| Crystal | Symmetry | System | Functional | Remark | Result |
|---|---|---|---|---|---|
| MeNH2 adsorbed on bare Ru(0001) | - | coverage 0.99 per nm², intact | RPA@PBEsol//r²SCAN+rVV10 | this method missed its lab check | adsorption energy, negative when adsorption is favourable -1.25 eV |
| formation of the Cl⁺ fragment ion from gaseous SiF3Cl⁺ by neutral loss of SiF3 | - | - | ωB97M-V//ωB97X-D3(BJ) | not checked against measurements | ΔE_diss(0 K) 5.52 eV |
| gaseous Te(OH) | - | name: hydroxotellurium | B2GP-PLYP-D3(BJ)//ωB97X-D3(BJ) | not checked against measurements | ionization energy without geometry relaxation 8.61 eV; AIE 8.54 eV; vertical electron affinity 1.58 eV; EA (adiabatic) 1.74 eV; VDE (anion) 1.78 eV |
| the reaction Rh(cyclo[CH2CHCHCHCHCH])(MeCp)* → Rh(MeCp)* + cyclo[CH2CHCHCHCHCH]* on Rh(211) | - | - | r²SCAN+rVV10//rev-vdW-DF2 | the same calculation in rev-vdW-DF2 missed its lab check; a bond is so stretched that an adsorbate may be little more than its pieces; the slab's lower magnetic state isn't used | activation barrier relative to the adsorbed reactant 0.44 eV |
| zeta-Nb2O5 | - | gadolinium dopant on a niobium site (GdNb) | DD-RSH-CAM | - | nearest-neighbour Gd–O distance, charge state 0 2.12 angstrom; distance of the Gd atom from the lattice site, charge 0 0.36 angstrom; nearest-neighbour Gd–O distance, charge state -1 2.15 angstrom; distance of the Gd atom from the lattice site, charge -1 0.21 angstrom; nearest-neighbour Gd–O distance, charge state -2 2.13 angstrom; distance of the Gd atom from the lattice site, charge -2 0.12 angstrom |
| Si0.5Ge0.5(100)-(2×1) with its dimer atoms each bearing one H | - | etch step H(g) → H (on its neighbour Si), with the surface's Si-Si parted (the first reaction of H• near the Ge-Si dimer bond of (*Ge)2(*SiH)GeH), periodic surface cell, 1.22 nm² in area | r²SCAN+rVV10 | one random arrangement of the alloy | zero-point vibrational energy correction to the reaction energy, separated reactants to product 0.19 eV |
| zinc-blende GaAs | F-43m | Al on Ga's site, in the growth that favours it most, with chemical potentials relative to the elements of -0.34 eV for Al and 0 eV for Ga | r²SCAN with HSE06 band edges | not checked against measurements | formation energy E_f of the defect with charge 0 for a Fermi level at the top of the valence band 0.03 eV; midgap formation energy 0.03 eV |
| amorphous multicomponent oxide with In, Ga and Zn cations in a mole ratio of 2:2:1 | - | Ga atom (bonded to 4 O at 1.83 to 1.88 Å) (the higher in coupling of 2 such), pristine structure from quench run 1 | LAK on r²SCAN geometries | such values missed their lab check; a learned potential made the glass | gallium-71 quadrupolar coupling C_Q -11.9 MHz |
| orthorhombic Lu2Pt | Pnma | r2SCAN-optimized geometry with lattice parameters b < a < c | LAK + Boltzmann transport with a constant mean free path | not checked against measurements | [ρ(B) − ρ(0)]/ρ(0) (orbital, B ⊥ J, mean of three axes, Bλ = 100 T nm) 3.0 %; [ρ(B) − ρ(0)]/ρ(0) (orbital, B ⊥ J, mean of three axes, Bλ = 1000 T nm) 68 %; longitudinal orbital MR (three-axis average, field × mean free path = 100 T nm) 1.6 %; longitudinal orbital MR (three-axis average, field × mean free path = 1000 T nm) 25 % |
| TiF4 adsorbate on the clean (111) surface of copper | - | undissociated, 1.14 molecules/nm² | rev-vdW-DF2 | the same calculation in r2SCAN+rVV10 missed its lab check | adsorption energy, negative when adsorption is favourable -0.22 eV |
| FeSi-type ZrSb | - | cell and coordinates from the r²SCAN meta-GGA | DFT-PBEsol | - | resistivity–mean free path product, constant-λ approximation 19.0 ×10⁻¹⁶ Ω m² |
| CH3C(C)CH2/W(110) adsorption system | - | - | rev-vdW-DF2 | - | d_min(C–W), adsorbate C to surface W 2.09 angstrom; d_min(H–W), adsorbate H to surface W 2.03 angstrom; longest C–C bond in the adsorbed species 1.50 angstrom; longest C-H bond length in the adsorbate 1.16 angstrom |
| the gas-phase dissociation Mn(allyl)2 → Mn(allyl) + allyl | - | - | ωB97M-V//ωB97X-D3(BJ) | not checked against measurements; a ground state's spin is unsure | dissociation energy at 0 K 2.23 eV |
| fluorine-terminated bixbyite-type In2O3(111) with a F surface density of 3.4 nm⁻² | - | ligand transfer F* + SiHCl(CH3)2 → Cl* + SiHF(CH3)2, which hands Cl to a top In atom (originally bonded to 3 O and 3 F), periodic surface cell, 1.78 nm² in area | rev-vdW-DF2//r²SCAN+rVV10 | not checked against measurements | E_ads of the reactant prior to reaction (more negative = stronger binding) -0.37 eV; energy of reaction between the separated reactants and the separated products -0.73 eV; reaction energy from the separated reactants to the adsorbed products, before desorption -1.17 eV; product desorption energy 0.44 eV |
| 3C-SiC | F-43m | Li on Si's site, neutral, 3 unpaired electrons, 1e20 defects/cm³ | r²SCAN + T-matrix and Boltzmann transport | this method missed its lab check; leaves out scattering by the defect's spin or reorientation; may not be converged in the phonon mesh; the change in the bonds probably reaches beyond the atoms calculated | phononic thermal conductivity kph at 200 K 341 W/mK; phononic thermal conductivity kph at 400 K 183 W/mK; phononic thermal conductivity kph at 600 K 130 W/mK |
| T-phase (P42/nmc) Hf0.5Zr0.5O2 (001) film with 8 layers of metal ions and vacuum on both sides | - | orientation given in the axes of a 3.6 × 3.6 × 5.2 Å cell, Hf planes alternating with Zr planes, both faces clean | LDA on r²SCAN+rVV10 geometries | not checked against measurements | surface formation energy (mean of both faces) 1.71 J/m^2; energy with respect to the bulk monoclinic (P21/c) phase 426.4 meV per cation; E(parent bulk) − E(monoclinic P21/c bulk) 84.5 meV per cation; absolute value of the vacuum-level discontinuity across the film 0.00 eV |